- K(HF)(H2PO4) (P2_1/c): r²SCAN shear modulus of elasticity 10 GPa, E 25 GPa
- chalcopyrite CuInTe2: r²SCAN crystal density 5.94 g cm⁻³, formation energy ΔE_cp relative to the most competing phases -31 meV/atom, cohesive energy E_c 3.07 eV per atom [experiment: density 6.02 g/cm³ (298 K), cohesive energy 2.78 eV per atom (mass spectrometry)]
- zinc-blende ZnO: r²SCAN shear modulus of elasticity 41 GPa, E 113 GPa [experiment: ZnO (P63mc): Young's modulus 123.6 GPa (single crystal, 298 K); ZnO (zincite, P63mc): shear modulus 46.3 GPa (single crystal, 298 K, constant electric field)]
- chalcopyrite MgSnAs2 (I-42d): r²SCAN minimum site-exchange energy of two unlike atoms 0.79 eV
- MgZn2-type Mo2Ni3Si: r²SCAN (remark: the magnetic order is undecided) magnetic moment per atom 0.25 Bohr magnetons per atom
- Hf7Sn8RuF48 (I4/mmm): r2SCAN0 volume per atom 20.8 A^3/atom
- Cs8Au8CrI15Br8 (P1): r2SCAN+rVV10 shear modulus of elasticity 7 GPa, E 18 GPa
- KTaO3 (Pm-3m): LDA bulk elastic modulus 218 GPa [experiment: bulk modulus 235 GPa (cubic perovskite, adiabatic)]